First-principles data

## Ga2In2SSe3 in P3m1
GGA-PBEsol results
effective mass of electrons: 0.09 m0

## SnTiS4 in P3m1, at 1 GPa
PBE+D3(BJ) results
remark: doubtful: the gap is so narrow that the bands may be inverted
effective mass of electrons: 0.71 m0

## Mg3HgZn2O6 in Cm
GGA-PBEsol results
effective mass of electrons: 0.23 m0

## Zn2CdSe3 in P3m1
GGA-PBE results
effective mass of electrons: 0.08 m0

## Sn3GeO8 in C2/m, -2.4% uniaxial strain along [010]
GGA-PBEsol results
effective mass of electrons: 0.20 m0

## HfAl2BaO6 in P4/mmm, at 2.5 GPa
revTPSS results
effective mass of electrons: 0.52 m0

## TiZrBa2O6 in Pmm2, +1% biaxial strain in the (010) plane, other dimensions held
GGA-PBE results
effective mass of electrons: 0.77 m0

## CuNaI2 in R-3m
GGA-PBEsol results
effective mass of electrons: 0.39 m0

## AlBiSc2O6 in P-6m2
GGA-PBEsol results
effective mass of electrons: 0.67 m0

## SnHfSrBaO6 in P4/nmm
GGA-PBEsol results
effective mass of electrons: 0.31 m0

## PbSnCaCl6 in P312, -2.4% biaxial strain in the (0001) plane
GGA-PBE results
effective mass of electrons: 0.61 m0

## berlinite aluminum orthophosphate in P3_221, at 20 GPa
RPBE results
effective mass of electrons: 0.47 m0

## In2GeSiO7 in Cm
GGA-PBEsol results
effective mass of electrons: 0.29 m0

## SnSiO4 in Cmmm, +4.5% shear strain between [010] and [100]
GGA-PBE results
effective mass of electrons: 0.27 m0

## Mo2SSe3, sheet
RPBE results
effective mass of electrons: 0.59 m0

## KZnF3 in Pm-3m, on the lattice of KCdF3
r²SCAN results
effective mass of electrons: 0.46 m0

## CdZnS2 in P3m1, +2% uniaxial strain along [0001], other dimensions held
GGA-PBEsol results
effective mass of electrons: 0.13 m0

## Pb2InPO6 in P4/mmm
LDA results
effective mass of electrons: 0.30 m0

## Al3As2Sb in Imm2
GGA-PBE results
effective mass of electrons: 0.35 m0

## MoW3Se5Te3 in P3m1, +3% shear strain between [11-20] and [0001]
rev-vdW-DF2 results
remark: doubtful
effective mass of electrons: 0.48 m0

## Al4Sb3Bi in Cm, on the lattice of Ga4Sb3Bi
GGA-PBEsol results
effective mass of electrons: 0.18 m0

## MgLa2O4 in I4/mmm, +2.4% uniaxial strain along [110]
PBE+rVV10L results
effective mass of electrons: 0.58 m0

## cuprous selenide (Cu2Se) in Pn-3m, at 3 GPa
PBEsol+D3 results
effective mass of electrons: 0.23 m0

## Ga4PAs3 in R3m, -3% uniaxial strain along [0001]
PW91 results
effective mass of electrons: 0.05 m0
measured: GaP0.25As0.75 (alloy, F-43m): electron mass 0.15 m_e (5.7e+18 carriers per cm³, 300 K, n-type, reflectivity and Faraday rotation)

## AuAsP2Se7 in C2
GGA-PBEsol results
effective mass of electrons: 0.39 m0

## InScSiGeO7 in C2, C2 order with 100% unlike pairs
GGA-PBE results
effective mass of electrons: 0.43 m0

## ZnSnO3 in Ibam
GGA-PBE results
effective mass of electrons: 0.29 m0

## ScAl3N4 in Cm, on the lattice of GaAl3N4
r²SCAN results
effective mass of electrons: 1.10 m0

## aluminium niobate (AlNbO4) in P-4m2, at 4 GPa
GGA-PBE results
remark: doubtful
effective mass of electrons: 0.73 m0

## CdZnSi2O6 in R3, +3% uniaxial strain along [1-100], other dimensions held
GGA-PBE results
effective mass of electrons: 0.31 m0

## SnTiCs4Cl12 in P4/mmm
LDA results
effective mass of electrons: 2.56 m0

## Ga2AlP2As in I-4m2
GGA-PBEsol results
remark: doubtful
effective mass of electrons: 0.35 m0